Computed values

- Lu2AlSi2 (Immm): r²SCAN electron-phonon coupling constant λ 0.378, electronic MFP λ_e (T = 300 K) 8.146 nm
- Ti2TaPd3Ge3 (Amm2): PBEsol (remark: doubtful) electron-phonon coupling constant λ 0.269, electronic MFP λ_e (T = 300 K) 3.997 nm
- NiGaP (F-43m): r²SCAN electron-phonon coupling constant λ 0.404, electronic MFP λ_e (T = 300 K) 6.626 nm
- TiWCu (P4/nmm), +1.2% (110) biaxial strain: PBEsol electron-phonon coupling constant λ 0.258, electronic MFP λ_e (T = 300 K) 9.677 nm